compound & system & theory & remark & ¹¹⁵In C_Q [MHz] \\
\hline
amorphous InGaZnO4 of low density (5.24 g/cm³) & In atom (bonded to 4 O at 1.99 to 2.14 Å), defect-free, quenched sample 3 & LAK on r2SCAN geometries & such values missed their lab check, which had only other elements; a learned potential made the glass & -291 \\